DFT results

Formula  Symmetry  System  Functional  Remark  Result
magnesium oxide (MgO)  #225  tensile loading in the [110] direction, uniaxial stress state  DFT-r2SCAN  past the first instability in r2SCAN  interatomic distance of the most elongated Mg-O neighbor pair at 32.5% strain in tension 2.499 Å
InGaZnO4 (amorphous, low density, 4.75 g/cm³)  -  In atom (with a share of the trapped electrons; neighbours O at 2.12, 2.15, 2.18 and 2.32 Å; nearest metal Ga at 2.81 Å; 1.89 Å from the defect) at an O vacancy (charge 0; the missing O was bonded to 1 In and 2 Ga; nearest metals Ga at 1.5 Å, In at 1.9 Å, Ga at 2.7 Å, Zn at 3.2 Å and Zn at 3.3 Å)  HSE06 on r²SCAN geometries  such values missed their lab check, which had only other elements; a learned potential made the glass  ¹¹⁵In NQCC (C_Q) 162 MHz; EFG tensor asymmetry 0.09
gas-phase reaction In(NEtMe)3 → InH(NEtMe)2 + MeN=CHMe  -  -  CCSD(T)//PBE0-D3(BJ)  not checked against measurements  heat of reaction at 298 K (ΔH, negative if exothermic) 69.8 kJ/mol
transfer of one fluorine atom from adsorbed MoF3 to the Mo/N-terminated β-Mo2N(001) surface to leave adsorbed MoF2  -  -  harmonic transition-state theory on optB88-vdW//rev-vdW-DF2  the same calculation in rev-vdW-DF2 missed its lab check on barriers  log10 k_f(200 °C) in s⁻¹ 8.6; log10 k_f(300 °C) in s⁻¹ 9.3; log10 k_f(400 °C) in s⁻¹ 9.8; log10 of the reverse reaction rate per site in s⁻¹ at unit coverages and 300 °C 8.3
dissociation of adsorbed RuCl2(CO)3 into adsorbed RuCl2(CO)2 and adsorbed CO on the Ru/Si-terminated (110) surface of CsCl-type RuSi  -  -  optB88-vdW//rev-vdW-DF2  this method puts whole depositions too far uphill  energy of reaction with all species adsorbed separately -0.79 eV
ruthenium (Ru)  #194  isolated 2.99 nm thick (0001) slab, 14 layers of atoms, upper face decorated with ordered nitrogen adatoms (7.9 nm⁻²), J ∥ [11-20], T = 300 K, decomposed by projected weight in spheres around the atoms  DFT-r2SCAN  -  surface-state fraction G_SS/G of the ballistic conductance (states over 75% localised within 5 Å of the surface) 4 %
clean TiN(100)  -  N atom (bonded to 2 C and Si, and to Ti of the surface; one of 2 alike) of intact adsorbed SiMe2(NMe2)2, adsorption density 0.86 nm⁻²  r²SCAN on r²SCAN+rVV10 geometries  the hole is probably overscreened in this small cell  net Bader charge of the core-ionized nitrogen atom, core-hole charge included -1.31 e; number of electrons gained by the adsorbate on core-hole formation from Bader analysis, which overestimates the charge transfer 0.49
V_O defect in amorphous In-Ga-Zn oxide, In/Ga/Zn = 4/1/1  -  structure 7, 174 atoms per cell  HSE06 (relaxed in HSE06)  a learned potential made the glass; not checked against measurements; the highest saddle's energy is only estimated  migration energy for long-range transport measured from the global-minimum site, charge state +2 1.43 eV
bare W(110) slab  -  tetrakis(ethylmethylamido)hafnium adsorbed on a full inhibitor layer of trimethoxy(propyl)silane (bound by Si(nPr)(OMe)3 → SiC5H13O2* + CH2O* + ½ H2; 2.0 per nm²), less one molecule per cell,, slab cell with a surface area of 1.48 nm²  transition-state theory on r²SCAN+rVV10  not checked against measurements; the reference layer relaxed to a lower form; with estimated vibrations  Arrhenius desorption activation energy of the intact molecule at 250 °C 1.26 eV; log10 of the pre-exponential factor for molecular desorption in s⁻¹ at 250 °C 20.4; log10 of the molecular desorption rate constant in s⁻¹ at 150 °C 5.5; log10 of the molecular desorption rate constant in s⁻¹ at 250 °C 8.4; log10 of the molecular desorption rate constant in s⁻¹ at 350 °C 10.3
aqueous [RuO2F2(OH)]⁻  -  trigonal bipyramidal, triplet  B3LYP-D4/C-PCM with no outer waters  -  length of the shortest Ru–F bond 1.957 Å; maximum Ru–F bond length 1.966 Å; Ru–oxo bond length 1.711 Å; Ru–O_OH distance 1.878 Å
Ir  Fm-3m  A step (close-packed, with a square microfacet) on the (111) surface, unreconstructed, one layer high, from the vicinal (557) surface with terraces 13.3 Å wide  LDA on rescaled PBEsol geometries  such dipoles came out smaller than the few measured ones  dipole moment per step-edge period μ_step (positive for a work function decrease) 0.132 D
amorphous indium gallium zinc oxide with an atomic ratio of In:Ga:Zn = 5:1:3  -  O atom (neighbours In at 2.00 Å (which has 5 O), In at 2.04 Å (5 O), In at 2.09 Å (6 O); 2.96 Å from the defect) at an O vacancy (charge +1; the missing O was bonded to 3 In and 1 Zn; nearest metals Zn at 1.8 Å, In at 2.2 Å, In at 2.3 Å, In at 2.5 Å and In at 3.6 Å)  HSE06 on r²SCAN geometries  a learned potential made the glass; it may ionize in a larger cell; this form is never the stable one in HSE06  integrated s spin density within the atom's PAW sphere 0.005 electrons; p spin population ρ_p inside the atom's PAW sphere 0.042 electrons
gas-phase dissociation TaEtCl2 → TaEtCl + Cl  -  -  B2GP-PLYP-D3(BJ)//ωB97X-D3(BJ)  not checked against measurements; a ground state's spin is unsure  energy required to break the bond at T = 0 K 4.76 eV
the reaction CCHCHCHCCC* + O* → CCCHCHCCC* + OH* on Mo(110)  -  -  RPBE//rev-vdW-DF2  the barrier may be far too high, as the path may not begin at the reactant's lowest pose  ΔE‡ from the separately adsorbed reactants 1.97 eV
HfO2:Si (P21/c monoclinic, Si on 6.25% of cation sites) with the dopants filling neighbouring cation layers in turn, the layers normal to the b axis of the polar phase  -  relaxed lattice, Hf30Si2O64 simulation cell  DFT-PBEsol  not checked against measurements  average high-frequency dielectric constant ε_∞ 4.86
SiN(C(CH3)(NCH3))(CH3) adsorbed on Cu(111)  -  -  RPBE//rev-vdW-DF2  the same calculation in rev-vdW-DF2 missed its lab check  formation energy w.r.t. CH4(g) + NH3(g) + SiH4(g) + H2(g) 5.58 eV
amorphous SiOC (9 at.% C, no H, modeled as Si42C10O64)  -  one Ar atom, lowest-energy site in one cell, centered 3.4 Å from the nearest atom of the pristine glass, shortest contact Ar–O 3.41 Å  PBE0-D3(BJ) on r²SCAN+rVV10 geometries  not checked against measurements; the glass is a bond-switching model  dissolution energy (referenced to the free gas, negative if favorable) -0.26 eV
O-Ru(PhEt)(Et-chd·H)* on a-SiO2 (4.1 OH per nm²), formed by reaction of Ru(PhEt)(Et-chd) with O-H*  -  reaction Ru(PhEt)(Et-chd·H)* + H2 → RuH(PhEt)* + Et-chd·H2, slab cell with a surface area of 1.45 nm²  rev-vdW-DF2//r²SCAN+rVV10  not checked against measurements; one patch of a glass that a learned potential made; the precursor's own reaction is doubtful; the slab has a lower form  reaction energy from the separated reactants to the adsorbed products -0.25 eV; overall reaction energy, separated reactants to separated products 0.44 eV; gaseous product desorption energy 0.69 eV
a-In-Ga-O (cation ratio In:Ga = 1:1)  -  Ga atom (bonded to 5 O; 3.95 Å from the defect) at interstitial H (charge +1; as a hydroxyl; nearest metals In at 2.7 Å, In at 2.7 Å, In at 2.7 Å, Ga at 3.0 Å and In at 3.3 Å)  LAK on r²SCAN geometries  such values missed their lab check; a learned potential made the glass  quadrupole interaction constant C_Q of the ⁷¹Ga nucleus 9.8 MHz
free-standing (112) slab of tetragonal (P42/nmc) Hf0.5Zr0.5O2 with 4 cation layers  -  3.6 x 3.6 x 5.2 Å reference cell for hkl, interleaved Hf and Zr planes, uncovered surfaces  r²SCAN on r²SCAN+rVV10 geometries  not checked against measurements; the film left that phase as it relaxed, and what it became depends on the search  surface excess energy per unit area relative to the parent crystal, averaged over both sides 1.460 J m⁻²; energy measured from that of the bulk P21/c monoclinic structure 949.3 meV per cation; size of the vacuum-level shift from one face to the other 0.00 eV
single H2 molecule in an interstitial position in amorphous 5:1 In-Zn oxide  -  Fermi level at the CBM, referenced to gas-phase H2  DD-PBE0  a learned potential made the glass; not checked against measurements  standard deviation of the formation energy across sites next to voids where H2 remains intact (q = 0) 0.13 eV
pseudomorphic Zn/Rh(111)  -  -  r²SCAN+rVV10  -  biaxial misfit strain relative to the film's own hcp (0001) plane (tensile positive) 3.2 %
bare (0001) surface of β-Si3N4  -  band of the umbrella of CH3 bonded to C (mixed with the wag of CH2 bonded to C and N; 6 modes per cell) at the reacting site after the step Hf(NEtMe)4 → Hf(NEtMe)3* + NEtMe*, A_cell = 1.5 nm²  DFT-PBEsol  not checked against measurements; the product may have lower forms; rough, from few k-points  IR band intensity per simulation cell (sum over both field directions parallel to the surface) 100 km/mol
AlN(0001) with 75% NH2 and 25% NH3 on the top-layer Al sites  -  C atom (in C4HF5; bonded to F and 2 C, and to N of the surface) of reacted hexafluorobutadiene (split into C4HF5 (with H from the slab, on N) and F (with no bond to the surface)), adsorption density 1.00 nm⁻²  r²SCAN+rVV10  the slab has an unscreened polarization field; other products may be lower  bond length d(C-F) 1.46 Å; min. C-C bond distance 1.51 Å; longest C–C bond 1.60 Å; adsorbate–surface C–N bond length 1.40 Å; height above the topmost non-hydrogen atom of the adsorbate-free surface 1.3 Å